Calculated properties

gaseous Zr(CH2SiMe3)Cl3 (name: trichloro(trimethylsilylmethyl)zirconium) was studied in G0W0@ωB97X-D3(BJ)//ωB97X-D3(BJ) (remark: not checked against measurements), where its binding energy of occupied level 13 (counted from the highest, with levels of like energy grouped) equals 15.8 eV, its binding energy of occupied level 14 (counted from the highest, with levels of like energy grouped) equals 21.4 eV, its binding energy of occupied level 15 (counted from the highest, with levels of like energy grouped) equals 22.2 eV, its binding energy of occupied level 16 (counted from the highest, with levels of like energy grouped) equals 23.2 eV, its binding energy of occupied level 17 (counted from the highest, with levels of like energy grouped) equals 24.4 eV and its binding energy of occupied level 18 (counted from the highest, with levels of like energy grouped) equals 38.2 eV.
Within G0W0@ωB97X-D3(BJ)//ωB97X-D3(BJ), gaseous TiF4(SMe2) (name: (dimethyl sulfide)tetrafluorotitanium) (remark: not checked against measurements) is found to have a binding energy of occupied level 13 (counted from the highest, with levels of like energy grouped) of 16.1 eV, a binding energy of occupied level 14 (counted from the highest, with levels of like energy grouped) of 16.4 eV, a binding energy of occupied level 15 (counted from the highest, with levels of like energy grouped) of 20.6 eV, a binding energy of occupied level 16 (counted from the highest, with levels of like energy grouped) of 23.8 eV, a binding energy of occupied level 17 (counted from the highest, with levels of like energy grouped) of 26.1 eV and a binding energy of occupied level 18 (counted from the highest, with levels of like energy grouped) of 35.7 eV.
gaseous ZrCp(NH2)3 (name: triamido(cyclopentadienyl)zirconium) was studied in G0W0@ωB97X-D3(BJ)//ωB97X-D3(BJ) (remark: not checked against measurements), where its binding energy of occupied level 13 (counted from the highest, with levels of like energy grouped) equals 24.9 eV, its binding energy of occupied level 14 (counted from the highest, with levels of like energy grouped) equals 27.0 eV and its binding energy of occupied level 15 (counted from the highest, with levels of like energy grouped) equals 36.0 eV.
Within G0W0@ωB97X-D3(BJ)//ωB97X-D3(BJ), gaseous SOF3 (name: trifluorooxosulfur) (remark: not checked against measurements) is found to have a binding energy of occupied level 13 (counted from the highest, with levels of like energy grouped) of 20.9 eV, a binding energy of occupied level 14 (counted from the highest, with levels of like energy grouped) of 24.2 eV, a binding energy of occupied level 15 (counted from the highest, with levels of like energy grouped) of 24.8 eV, a binding energy of occupied level 16 (counted from the highest, with levels of like energy grouped) of 34.4 eV, a binding energy of occupied level 17 (counted from the highest, with levels of like energy grouped) of 38.2 eV and a binding energy of occupied level 18 (counted from the highest, with levels of like energy grouped) of 38.6 eV.
gaseous iPr-fmd (name: the neutral radical of the N,N'-diisopropylformamidinato ligand) was studied in G0W0@ωB97X-D3(BJ)//ωB97X-D3(BJ) (remark: not checked against measurements), where its binding energy of occupied level 13 (counted from the highest, with levels of like energy grouped) equals 14.5 eV, its binding energy of occupied level 14 (counted from the highest, with levels of like energy grouped) equals 14.9 eV, its binding energy of occupied level 15 (counted from the highest, with levels of like energy grouped) equals 15.2 eV, its binding energy of occupied level 16 (counted from the highest, with levels of like energy grouped) equals 15.4 eV, its binding energy of occupied level 17 (counted from the highest, with levels of like energy grouped) equals 16.6 eV and its binding energy of occupied level 18 (counted from the highest, with levels of like energy grouped) equals 16.8 eV.
gaseous Hf(NEtMe)4 (name: tetrakis(ethylmethylamido)hafnium (TEMAH)) was studied in G0W0@ωB97X-D3(BJ)//ωB97X-D3(BJ) (remark: not checked against measurements), where its binding energy of occupied level 13 (counted from the highest, with levels of like energy grouped) equals 14.9 eV, its binding energy of occupied level 14 (counted from the highest, with levels of like energy grouped) equals 15.3 eV, its binding energy of occupied level 15 (counted from the highest, with levels of like energy grouped) equals 15.7 eV, its binding energy of occupied level 16 (counted from the highest, with levels of like energy grouped) equals 16.0 eV, its binding energy of occupied level 17 (counted from the highest, with levels of like energy grouped) equals 18.9 eV and its binding energy of occupied level 18 (counted from the highest, with levels of like energy grouped) equals 21.2 eV.
gaseous Si(NMe2)2(OMe) (name: bis(dimethylamido)(methoxo)silicon) was studied in G0W0@ωB97X-D3(BJ)//ωB97X-D3(BJ) (remark: not checked against measurements), where its binding energy of occupied level 13 (counted from the highest, with levels of like energy grouped) equals 15.2 eV, its binding energy of occupied level 14 (counted from the highest, with levels of like energy grouped) equals 15.3 eV, its binding energy of occupied level 15 (counted from the highest, with levels of like energy grouped) equals 15.5 eV, its binding energy of occupied level 16 (counted from the highest, with levels of like energy grouped) equals 16.2 eV, its binding energy of occupied level 17 (counted from the highest, with levels of like energy grouped) equals 16.2 eV and its binding energy of occupied level 18 (counted from the highest, with levels of like energy grouped) equals 17.4 eV.
Within G0W0@ωB97X-D3(BJ)//ωB97X-D3(BJ), gaseous Hacac (name: acetylacetone (enol)) is found to have a binding energy of occupied level 13 (counted from the highest, with levels of like energy grouped) of 19.0 eV and a binding energy of occupied level 14 (counted from the highest, with levels of like energy grouped) of 19.9 eV.